- methylated a-SiO₂ representing SiOCH, with surface densities of 2.8 nm⁻² for Si-CH₃ and 1.4 nm⁻² for OH, RuO4 adsorbed on a full inhibitor layer of butyltrihydroxysilane (bound by Si(nBu)(OH)3 → SiC4H11O3* + H*; 2.8 per nm²), 1.45 nm² cell: rev-vdW-DF2//r2SCAN+rVV10 (remark: not checked against measurements; one patch of a glass that a learned potential made; the slab may have a lower form) molecular adsorption energy (negative if bound) -0.42 eV
- amorphous Si₃N₄, surface groups: 4.3 NH₂/nm² + 4.3 NH/nm², tetrakis(dimethylamido)hafnium adsorbed on a full inhibitor layer of hexafluoroacetylacetone (enol) (bound by Hhfac + NH2* → C5HO2F6* + NH3; 1.7 per nm²), less one molecule per cell,, 1.16 nm² cell: optB88-vdW//r2SCAN+rVV10 (remark: not checked against measurements; one patch of a glass that a learned potential made; the slab has a lower form) molecular adsorption energy (negative if bound) -1.32 eV
- bare (0001) face of ruthenium, (benzene)(1,3-cyclohexadiene)ruthenium adsorbed on a full inhibitor layer of bis(dimethylamino)dimethylsilane (bound by SiMe2(NMe2)2 → SiC6H17N2* + ½ H2; 1.9 per nm²), less one molecule per cell,, 1.57 nm² cell: optB88-vdW//r2SCAN+rVV10 (remark: not checked against measurements) molecular adsorption energy (negative if bound) -1.68 eV
- bare (110) face of tungsten, bis(ethylcyclopentadienyl)ruthenium adsorbed on a full inhibitor layer of pyridine (bound by pyridine → C5H4N* + ½ H2; 4.7 per nm²), 1.48 nm² cell: rev-vdW-DF2//r2SCAN+rVV10 (remark: not checked against measurements) molecular adsorption energy (negative if bound) -0.65 eV
- bare amorphous HfO2, HfCl4 adsorbed, 1.19 nm² cell: ωB97M-V//r2SCAN+rVV10 (remark: not checked against measurements; one patch of a glass that a learned potential made; the adsorbed molecule has a nearly broken bond) molecular adsorption energy (negative if bound) -3.96 eV
- amorphous Al₂O₃ with 7.2×10¹⁴ OH/cm², tetrakis(dimethylamido)hafnium adsorbed on a full inhibitor layer of ethanol (bound by EtOH + OH* → C2H5O* + H2O; 5.4 per nm²), less one molecule per cell,, 1.11 nm² cell: rev-vdW-DF2//r2SCAN+rVV10 (remark: not checked against measurements; one patch of a glass that a learned potential made; the slab has a lower form) molecular adsorption energy (negative if bound) -0.77 eV
- clean TiN(100) surface, trimethylaluminium adsorbed, 1.16 nm² cell: r2SCAN+rVV10 (remark: not checked against measurements) molecular adsorption energy (negative if bound) -2.16 eV